{"compound": "orthorhombic LuCuS₂", "space_group": "Pnma", "method": "HSE", "calculated direct gap E_g^dir [eV]": 2.83, "theoretical density [g/cc]": 6.24, "energy above the convex hull of competing phases [meV atom⁻¹]": -16}
{"compound": "monoclinic niobium oxide dibromide", "space_group": "C2", "system": "gap: HSE06, wavelength: 435, thickness: 500", "method": "r2SCAN+D4 with independent particles and HSE06's gap", "ε_∞ (IPA)": 5.49}
{"compound": "orthorhombic sodium disilicate", "space_group": "Pna2₁", "method": "Boltzmann equation in r2SCAN", "r2SCAN BTE coherent share of κ_lat at room temperature [%]": 20, "average lattice thermal conductivity at room temperature (r2SCAN) [W m⁻¹ K⁻¹]": 3.11, "κ_ph anisotropy ratio (max/min, 300 K, r2SCAN-BTE)": 2.85, "r2SCAN BTE phonon thermal conductivity κ_ph in the direction of poorest heat conduction at room temperature [W m⁻¹ K⁻¹]": 1.60, "r2SCAN average phonon linewidth-to-frequency ratio at room temperature [%]": 2.8}
{"compound": "triclinic PtSc₆Cl₁₀", "space_group": "P1̄", "method": "HSE", "calculated direct gap E_g^dir [eV]": 1.33}
{"compound": "triclinic BiSb₃O₆", "space_group": "P1", "method": "rev-vdW-DF2", "volume per atom [Å3/atom]": 17.9}
{"compound": "trigonal Pt₂InSb", "space_group": "P3̄m1", "method": "phonons alone in r2SCAN, at 300 K", "electronic mean free path ℓ at room temperature calculated with r²SCAN [nm]": 9.6}
{"compound": "rhombohedral SnGeSe₂", "space_group": "R3̄m", "method": "r2SCAN+rVV10", "formation energy [eV per atom]": -0.29}
{"compound": "orthorhombic Hg₂CdI₆", "space_group": "C222", "method": "rev-vdW-DF2", "magnetic moment per atom [μB per atom]": 0.00}
{"compound": "tetragonal NaSi₂BO₆", "space_group": "I4₁/a", "method": "r²SCAN", "theoretical density [g/cc]": 2.63, "energy above the convex hull of competing phases [meV atom⁻¹]": 32, "cohesive energy [eV per atom]": 6.15}
{"compound": "LaZnAsTe", "space_group": "R3m", "method": "HSE", "calculated direct gap E_g^dir [eV]": 1.21}
{"compound": "tetragonal strontium azide", "space_group": "I4/mcm", "method": "r²SCAN", "theoretical density [g/cc]": 2.69, "energy above the convex hull of competing phases [meV atom⁻¹]": 111, "cohesive energy [eV per atom]": 4.54, "observed": "Sr(N3)2 (Fddd): density 2.73 g/cm³"}
{"compound": "orthorhombic NaLuMg(CN₂)F₄", "space_group": "Pnma", "method": "r²SCAN", "magnetic moment per atom [μB per atom]": 0.00}
{"compound": "BaAcTl2", "space_group": "Amm2", "system": "no spin", "method": "r²SCAN", "calculated energy gap [eV]": 0.00}
{"compound": "Li5AuO4", "space_group": "C2/m", "method": "HSE", "calculated direct gap E_g^dir [eV]": 3.78}
{"compound": "VSi", "space_group": "P213", "method": "r²SCAN", "magnetic moment per atom [μB per atom]": 0.00}
{"compound": "Ba2Pb(PO4)2", "space_group": "R-3m", "method": "HSE", "calculated energy gap [eV]": 5.76}